Cu2Al3 (P-3m1, trigonal), (10-10) in-plane biaxial strain of +0.8% by MN15-L => density of states within about 0.2 eV of the Fermi level 0.218 states/eV per atom
MgPtNiIn (F-43m, cubic), P = 8 GPa by HSEsol => density of states within about 0.2 eV of the Fermi level 0.351 states/eV per atom, mean Fermi velocity 9.632 10⁵ m/s
Pt3Cu3Al2 (Pmmm) by r²SCAN => density of states within about 0.2 eV of the Fermi level 0.228 states/eV per atom
Rh4Zn3P (I4/mmm, tetragonal) by GGA-PBEsol => density of states within about 0.2 eV of the Fermi level 0.258 states/eV per atom, shear modulus (Hill average) 70.75 GPa, Young's modulus (Hill average) 191.1 GPa, elastic constant C11 336.0 GPa, elastic constant C12 158.1 GPa, elastic constant C13 161.7 GPa
WMo2Te6 (C2/m, monoclinic), (001) plane strained biaxially by +2.4%, remaining dimensions unchanged by r²SCAN+rVV10 (remark: doubtful: the average over energy may be far from the value at the Fermi level itself, and can even change the other way) => density of states within about 0.2 eV of the Fermi level 0.590 states/eV per atom
Ti2Se3 (R-3m, rhombohedral), under uniaxial strain of -1% in the [11-20] direction by rVV10 => density of states within about 0.2 eV of the Fermi level 1.115 states/eV per atom, energy relative to the unstrained cell 0.637 meV/atom, uniaxial stress, positive in tension -0.816 GPa
C15 TaCo2 by WC => density of states within about 0.2 eV of the Fermi level 1.449 states/eV per atom, spin polarisation near the Fermi level -23.19 %, largest spin moment on one atom 0.366 μB
CoPt2 (I4/mmm, tetragonal), (001) in-plane biaxial strain of +2% by r²SCAN => density of states within about 0.2 eV of the Fermi level 0.715 states/eV per atom, mean Fermi velocity 5.018 10⁵ m/s, spin polarisation near the Fermi level -52.89 %, largest spin moment on one atom 2.210 μB
Y3PdCd2 (P-3m1, trigonal) by r²SCAN => density of states within about 0.2 eV of the Fermi level 0.541 states/eV per atom
Co2B3 (P6_3/mmc, hexagonal), in the unit cell of Ru2B3 by r²SCAN => density of states within about 0.2 eV of the Fermi level 0.741 states/eV per atom
HfPd2In (P4/mmm, tetragonal) by HSE => density of states within about 0.2 eV of the Fermi level 0.339 states/eV per atom, mean Fermi velocity 5.414 10⁵ m/s
Nb5Pb (Cmmm, orthorhombic), shear strain of +3.6% between the [001] and [100] directions by GGA-PBEsol => density of states within about 0.2 eV of the Fermi level 0.845 states/eV per atom, energy relative to the unstrained cell 6.106 meV/atom, shear stress 2.983 GPa
W2N3Br3 (Pm, monoclinic), in the unit cell of W2N3I3 by rVV10 => density of states within about 0.2 eV of the Fermi level 0.477 states/eV per atom
PdCu2Te6 (P-31m, trigonal), (0001) in-plane biaxial strain of +1% by r²SCAN-L => density of states within about 0.2 eV of the Fermi level 0.544 states/eV per atom
AuAgPd2In2 (P3m1, trigonal) by OFR2 => density of states within about 0.2 eV of the Fermi level 0.386 states/eV per atom
CoPtGa8 (Cmmm, orthorhombic), in the unit cell of CoPtSn8 by N12 => density of states within about 0.2 eV of the Fermi level 0.628 states/eV per atom